{"compound": "orthorhombic GePdTi", "space_group": "Pnma", "method": "r2SCAN meta-GGA", "R at 589 nm [%]": 55.07, "refractive index at a wavelength of 589 nm": 3.301, "extinction coefficient at 589 nm": 3.300, "refractive index at a wavelength of 193 nm": 1.599, "extinction coefficient at 193 nm": 1.987}
{"compound": "monoclinic Ag₈Al", "space_group": "C2/m", "method": "TM", "R at 589 nm [%]": 90.43, "refractive index at a wavelength of 589 nm": 0.382, "extinction coefficient at 589 nm": 3.748, "refractive index at a wavelength of 193 nm": 0.995, "extinction coefficient at 193 nm": 1.321}
{"compound": "GaSb3S3Te3", "space_group": "Pm", "system": "-0.5% uniaxial strain along [010]", "method": "r²SCAN+rVV10", "R at 589 nm [%]": 53.96, "refractive index at a wavelength of 589 nm": 4.629, "extinction coefficient at 589 nm": 2.921, "refractive index at a wavelength of 193 nm": 1.198, "extinction coefficient at 193 nm": 1.723}
{"compound": "cubic Ga₁₂Hf", "space_group": "Fm3̄m", "method": "r2SCAN meta-GGA", "R at 589 nm [%]": 65.58, "refractive index at a wavelength of 589 nm": 3.790, "extinction coefficient at 589 nm": 4.594, "refractive index at a wavelength of 193 nm": 0.526, "extinction coefficient at 193 nm": 2.167}
{"compound": "tetragonal AlFe₄Si₃", "space_group": "P4/mmm", "system": "ε_biax = -0.8% in the (100) plane", "method": "DFT (PBEsol)", "R at 589 nm [%]": 53.12, "refractive index at a wavelength of 589 nm": 3.201, "extinction coefficient at 589 nm": 3.109, "refractive index at a wavelength of 193 nm": 3.155, "extinction coefficient at 193 nm": 1.896}
{"compound": "orthorhombic ordered Ga₀.₅Al₀.₅Bi", "space_group": "Aem2", "method": "HLE16", "R at 589 nm [%]": 42.84, "refractive index at a wavelength of 589 nm": 3.197, "extinction coefficient at 589 nm": 2.181, "refractive index at a wavelength of 193 nm": 0.822, "extinction coefficient at 193 nm": 1.891}
{"compound": "rhombohedral AsF₆Mo", "space_group": "R3̄", "method": "r2SCAN meta-GGA", "R at 589 nm [%]": 9.700, "refractive index at a wavelength of 589 nm": 1.905, "extinction coefficient at 589 nm": 0.000, "refractive index at a wavelength of 193 nm": 1.750, "extinction coefficient at 193 nm": 0.656}
{"compound": "CaZnCdSO6", "space_group": "R3", "method": "HSE06 hybrid DFT", "R at 589 nm [%]": 9.137, "refractive index at a wavelength of 589 nm": 1.867, "extinction coefficient at 589 nm": 0.000, "refractive index at a wavelength of 193 nm": 2.244, "extinction coefficient at 193 nm": 0.261}